Computed values

Crystal & Symmetry & Functional & Compression modulus [GPa] \\
\hline
LiSrAs & P4/nmm & PET-MAD-S 1.6 (machine-learned potential) & 41 \\
Fr$_2$Cu$_2$TiTe$_4$ & C222 & GGA-PBEsol & 27 \\
NbWMo$_2$Si$_8$ & P4/mmm & HSE & 220 \\
V$_3$MoN$_4$ & P$\bar{6}$m2 & GGA-PBEsol & 365 \\
Ti$_4$LiAg & P4/mmm & GGA-PBEsol & 64 \\
Pt10CuNi & Imm2 & EAM (force field) & 250 \\
Ga$_4$PNSb$_2$ & Amm2 & PET-OMat-S (machine-learned potential) & 60 \\
Zr$_2$AuZn & Pmmm & HSE & 120 \\
NaNbN$_2$ & R$\bar{3}$m & GGA-PBEsol & 140 \\
ZrScFePd & I4/mmm & GGA-PBEsol & 144 \\
Na$_5$InO$_4$ & P2/m & SevenNet-l3i5 (machine-learned potential) & 54 \\
Li2LaBiSe2S2 & P2/m & GGA-PBEsol & 43 \\
CsSrInI$_6$ & P312 & PET-MAD-S 1.6 (machine-learned potential) & 9 \\
TiWGe & I4mm & GGA-PBEsol & 198 \\
YAgSe$_2$ & C2/m & GGA-PBEsol & 47 \\
Zn4SSeTe2 & No. 156 & GGA-PBEsol & 58 \\
Au$_7$Sn & Fm$\bar{3}$m & HSE12s & 128 \\
W$_4$Cr & I4/m & HSE & 318 \\
RbCa$_2$TaO$_5$ & Immm & PET-OMat-S (machine-learned potential) & 108 \\
Pb$_2$CdSnSe$_4$ & P2/m & LDA & 62 \\
Ti3V2WRh3Ga3 & Imm2 & MACE-MPA-0 (machine-learned potential) & 200 \\
RuPt2AgAl2 & P-4m2 & HSE & 153 \\
Ca$_2$Y$_6$Ga$_3$Si & I4mm & GGA-PBEsol & 44 \\
CuAl & Pmma & PET-OMAD-S (machine-learned potential) & 117 \\
Cd$_3$Hg$_2$STe$_4$ & Imm2 & GGA-PBEsol & 45 \\
VWTaRu & F-43m & r²SCAN & 260 \\
Al$_5$P$_2$As$_2$Sb & Imm2 & r²SCAN & 77 \\
Ra2AsI & R-3m & PET-MAD-S 1.6 (machine-learned potential) & 20 \\
NiPdZn$_{10}$ & C2/m & PET-OMat-S (machine-learned potential) & 96 \\
BePbPAs & I2$_1$2$_1$2$_1$ & GGA-PBEsol & 65 \\
Lu2ZrInO & P4/mmm & MACE-MPA-0 (machine-learned potential) & 96 \\
Zn$_2$Pb$_2$BiAsSb$_2$ & P1 & GGA-PBEsol & 43 \\